Computed values

formula, symmetry, theory, bulk modulus B0 [GPa]
trigonal N3 Sc1 Ti2, "P-3m1, #164", r2SCAN meta-GGA, 267
hexagonal C3 Ca1 Ga1, "P6_3/mmc, #194", r2SCAN meta-GGA, 115
Mn5SiB2, I4/mcm, r2SCAN meta-GGA, 164
Ga2SnSe3, R3m, r2SCAN+rVV10, 26
trigonal Ba4 Nb2 O9, "P321, #150", r2SCAN meta-GGA, 80
PtI2, Im-3m, r2SCAN meta-GGA, 17
iseite (Mn2Mo3O8), -, r2SCAN+U, 173
triclinic dimolybdenum trisulfide, "P-1, #2", r2SCAN+rVV10, 109
hexagonal Nb2 Ta5, "P6/mmm, #191", r2SCAN meta-GGA, 190
L12 Ni3Sn, -, DFT (PBEsol), 191
cubic Li2 Ni1 Si1, "F-43m, #216", r2SCAN meta-GGA, 90
tetragonal Co8 Ni1, "I4/mmm, #139", r2SCAN meta-GGA, 205